molybdenum oxide (Mo₂O) [I4₁/amd] by DFT (r2SCAN) -> mean atomic volume 12 Å^3/atom
Ca₃Mg₂O₂N₂ [R3̄m], (0001) facet by DFT (r2SCAN) -> valence band maximum below the vacuum level 3.2 eV
MAX-phase Hf₂AlC by the bands' velocities (r²SCAN, with PBEsol's spin-orbit correction) -> ωp (r2SCAN + SOC correction, if any) 4.22 eV
tantalum rhenium carbide (Ta₄ReC₄) [I4/m], spin-orbit: if heavy by Eliashberg theory (on r²SCAN's linear response, with PBEsol's spin-orbit correction) -> r2SCAN superconducting coherence length in the clean limit, including any spin-orbit correction 70 nm, spread of the SC gap Δ(k) over the FS (r2SCAN, incl. any SOC correction) 24 %, λ × mean-squared phonon energy from r2SCAN (SOC correction included, if any) 918 meV²